According to scalar-relativistic CCSD(T), an isolated pair of neutral Cr and Hf atoms (lowest electronic state found, head-on collision, by centre-of-mass energy) (remark: not checked against measurements) has a distance of closest approach (at 300 eV) of 0.831 Å, a distance of closest approach (at 1000 eV) of 0.623 Å and a distance of closest approach (at 3000 eV) of 0.4495 Å. According to scalar-relativistic PBE0, an isolated system of one neutral boron atom and one neutral bromine atom (collision: head-on, energy: CM frame, electronic state: lowest found) (remark: not checked against measurements) has a distance of closest approach (at 1000 eV) of 0.3587 Å and a distance of closest approach (at 3000 eV) of 0.2143 Å. At the scalar-relativistic PBE0 level, an isolated system of one neutral gallium atom and one neutral tellurium atom (collision: head-on, energy: CM frame, electronic state: lowest found) (remark: not checked against measurements) shows a distance of closest approach (at 1 eV) of 1.862 Å, a distance of closest approach (at 3 eV) of 1.781 Å, a distance of closest approach (at 10 eV) of 1.613 Å, a distance of closest approach (at 30 eV) of 1.391 Å, a distance of closest approach (at 100 eV) of 1.120 Å and a distance of closest approach (at 300 eV) of 0.889 Å. At the scalar-relativistic r²SCAN level, an isolated system of one neutral cesium atom and one neutral thallium atom (collision: head-on, energy: CM frame, electronic state: lowest found) (remark: not checked against measurements) shows a distance of closest approach (at 300 eV) of 1.055 Å, a distance of closest approach (at 1000 eV) of 0.790 Å and a distance of closest approach (at 3000 eV) of 0.579 Å.